DFT results

We ran DFT-PBE on Zn3Ge3P4Cl4 (Imm2, orthorhombic) (remark: doubtful: the gap is so narrow that the bands may be inverted) and found that its electron effective mass m* is 0.24 m_0.

We ran optB88-vdW on MgZn5O6 (P31m) (-0.75% biaxial strain in the (0001) plane) and found that its electron effective mass m* is 0.19 m_0.

When Sc2PbHfO6 (R-3, rhombohedral) (pressure: 3 GPa) is calculated with DFT-PBE (remark: doubtful), the electron effective mass m* is 0.78 m_0.

When ordered HgCl0.5I0.5 (I4mm, tetragonal) is calculated with LDA (VWN), the electron effective mass m* is 0.32 m_0.

We ran GLLB-SC on Mg2PBr (R3m, rhombohedral) (-3% isotropic strain within the (11-20) plane) and found that its electron effective mass m* is 0.28 m_0.

We ran DFT-PBEsol on tetragonal NaNbO3 (P4/mbm) (+1% biaxial strain in the (110) plane) (remark: doubtful) and found that its electron effective mass m* is 0.39 m_0.

When ordered Ge0.5Si0.5O2 (P21/c, monoclinic) is calculated with DFT-PBE, the electron effective mass m* is 0.34 m_0.

When rocksalt CaS (Fm-3m, cubic) (-1.5% isotropic strain within the (001) plane) is calculated with optB88-vdW (remark: doubtful), the electron effective mass m* is 0.42 m_0.

When ordered W0.25Mo0.75O3 (Pm, monoclinic) (+1.5% isotropic strain within the (001) plane) is calculated with rVV10, the electron effective mass m* is 1.17 m_0.

We ran r2SCAN+D3(BJ) on Na2HCl (R-3m, rhombohedral) and found that its electron effective mass m* is 0.54 m_0.

We ran vdW-DF-C09 on WMoSSe3 (P3m1) (-1.5% biaxial strain in the (0001) plane) and found that its electron effective mass m* is 0.53 m_0.

When ordered Al0.5Ga1.5O3 (Cm, monoclinic) (+2% strain along [001], no Poisson relaxation) is calculated with DFT-PBE, the electron effective mass m* is 0.25 m_0.

When LiC (Immm) (-1% biaxial strain in the (001) plane) is calculated with GLLB-SC (remark: doubtful), the electron effective mass m* is 0.75 m_0.

When Pb3ZrTi2O9 (Cmm2, orthorhombic) (shear strain of +6.75% between the [010] and [100] directions) is calculated with DFT-PBE (remark: doubtful), the electron effective mass m* is 1.20 m_0.

We ran DFT-PBEsol on YGe2NbO8 (I-4, tetragonal) (+1% uniaxial strain parallel to [100]) (remark: doubtful: the k-points may have missed a band edge, or a crossing of bands) and found that its electron effective mass m* is 2.11 m_0.

We ran DFT-PBE on Y2Sc2AlN5 (C2/m, monoclinic) and found that its electron effective mass m* is 0.27 m_0.

When SnZr2N4 (Imma) is calculated with DFT-PBE, the electron effective mass m* is 0.33 m_0.

When GeSi4 (C2/m) (+1% uniaxial strain along [010]) is calculated with DFT (LDA), the electron effective mass m* is 0.27 m_0.

We ran TPSS on ScAl3O6 (Cm, monoclinic) (remark: doubtful) and found that its electron effective mass m* is 1.07 m_0.

We ran DFT (r2SCAN) on Sn5CdO6 (Cm, monoclinic) and found that its electron effective mass m* is 0.29 m_0.

When ordered Ga0.75Al0.25N (Amm2, orthorhombic) (+2% uniaxial strain parallel to [010]) is calculated with DFT-PBE, the electron effective mass m* is 0.20 m_0.

We ran DFT-PBE on HfZr2TiO8 (P-42m) (remark: doubtful) and found that its electron effective mass m* is 1.91 m_0.

We ran DFT-PBEsol on ordered Ba0.5Ca0.5TiO3 (P4/mmm, tetragonal) (+2% uniaxial strain parallel to [001]) and found that its electron effective mass m* is 0.56 m_0.

We ran DFT (LDA) on cubic perovskite NaTaO3 (remark: doubtful) and found that its electron effective mass m* is 0.40 m_0.